Task: estimate the PBEsol on HSE06 geometries result for Zn on Ga's site next to a vacancy of Ga in wurtzite GaN (P63mc) (charge -1, spin 3/2, about C1 symmetry, nucleus: Ga with 4 N at 1.90 to 1.96 Å, 1.9 Å from the atom with the most spin) (remark: the isotropic part lacks core polarization).
Answer: isotropic hf interaction constant a of ⁶⁹Ga -31.8 MHz and ⁶⁹Ga anisotropic hyperfine parameter b (A∥ = a + 2b) 0.60 MHz